First-principles data

At the r2SCAN+rVV10 with HSE06 band edges level, the hexagonal C(0001)/trigonal SrGeTeO6(11-22) contact (remark: this method failed a lab check: a barrier's change between two metals on one substrate) shows an n-type Schottky barrier height of 1.29 eV and a p-type Schottky barrier height of 3.96 eV.
At the r2SCAN+rVV10 with HSE06 band edges level, the cubic Ir(100)/cubic MgS(100) contact (remark: this method failed a lab check: a barrier's change between two metals on one substrate) shows an n-type Schottky barrier height of 1.21 eV and a p-type Schottky barrier height of 2.62 eV.
At the r2SCAN with HSE06 band edges level, Ta3Au on Si(100) (remark: this method failed its lab check) shows an n-type Schottky barrier height of 0.27 eV and a p-type Schottky barrier height of 0.85 eV.
At the r2SCAN+rVV10 with HSE06 band edges level, the tetragonal NbP(001)/triclinic HfZrO4(001) [baddeleyite (001)] contact (remark: this method failed a lab check: a barrier's change between two metals on one substrate) shows an n-type Schottky barrier height of 1.34 eV and a p-type Schottky barrier height of 4.03 eV.
At the r2SCAN meta-GGA level, Gd on InGaAs2(001) shows an interfacial energy per unit area (γ_int) of -3.56 J/m2.
At the HSE06 + SOC level, the AlxGa1−xN (x = 0.6875)/AlxGa1−xN (x = 0.9375) interface, coherently strained to (0001)-oriented AlN (remark: this method failed a lab check: barrier for holes) shows a band offset VBM(Al0.6875Ga0.3125N) − VBM(Al0.9375Ga0.0625N) of 0.252 eV.
At the HSE06 + SOC level, Ge0.96875Sn0.03125/Si0.59375Ge0.40625 on Si0.1875Ge0.8125(001) shows a band offset CBM(Si0.59375Ge0.40625) − CBM(Ge0.96875Sn0.03125) of -0.366 eV, a band offset VBM(Ge0.96875Sn0.03125) − VBM(Si0.59375Ge0.40625) of 0.499 eV, a calculated Eg(Ge0.96875Sn0.03125) of 0.598 eV and a calculated Eg(Si0.59375Ge0.40625) of 0.731 eV.
At the r2SCAN+rVV10 level, an Ir(100) contact to 1L-WSe2 shows a work of separation without relaxation of 1.182 J/m2, an interfacial separation d_int of 2.463 Å, a work function Φ of the contact of 5.751 eV and a ΔE_vac on adding the sheet of -1.283 eV.
At the HSE06 + SOC level, the Hg0.1875Cd0.8125Se0.875Te0.125/AlxGa1−xSb (x = 0.8125) interface, coherently strained to (110)-oriented GaSb shows a band offset VBM(Hg0.1875Cd0.8125Se0.875Te0.125) − VBM(Al0.8125Ga0.1875Sb) of -0.934 eV, a calculated Eg(Hg0.1875Cd0.8125Se0.875Te0.125) of 0.912 eV and a calculated Eg(Al0.8125Ga0.1875Sb) of 1.359 eV.
At the r2SCAN+rVV10 level, a cubic ScS(100)/β-W(100) junction shows a work of separation W_sep of 3.14 J/m2, a minimum interfacial distance of 2.49 Å and a Φ(ScS) − Φ(W) of -2.24 eV.
At the r2SCAN+rVV10 level, a tetragonal Sm2O2Te(101)/monoclinic Ba3As14(010) junction shows a work of separation W_sep of 0.53 J/m2, a minimum interfacial distance of 2.48 Å and a dipole-induced potential shift at the interface of -1.49 eV.
At the r2SCAN with HSE06 band edges level, HfGa2 on Si(110) (remark: this method failed its lab check) shows an n-type Schottky barrier height of 0.34 eV and a p-type Schottky barrier height of 0.78 eV.